Calculated properties

Pt2NiIn4 in R-3m, rhombohedral | PET-OMat-S (machine-learned potential) | C44 33.68 GPa | Voigt-Reuss-Hill Poisson ratio ν_VRH 0.388 | longitudinal wave velocity of the polycrystalline aggregate 3.384 km s⁻¹ | shear sound speed (polycrystalline) 1.449 km s⁻¹ | elastic Debye temperature θD 176.7 K
CsHSe in R3m, rhombohedral | LDA (remark: doubtful: it relaxed to a cell whose proportions differ from the given one's by over 8%) | C44 9.24 GPa
HfZr2N in R-3m | PET-OMat-S (machine-learned potential) | C44 31.29 GPa | Voigt-Reuss-Hill Poisson ratio ν_VRH 0.316 | longitudinal wave velocity of the polycrystalline aggregate 4.622 km s⁻¹ | shear sound speed (polycrystalline) 2.396 km s⁻¹ | elastic Debye temperature θD 304.6 K
MgScNO in P4/mmm | HSE06 | C44 163.6 GPa | Voigt-Reuss-Hill Poisson ratio ν_VRH 0.192 | longitudinal wave velocity of the polycrystalline aggregate 9.941 km s⁻¹ | shear sound speed (polycrystalline) 6.140 km s⁻¹ | elastic Debye temperature θD 920.2 K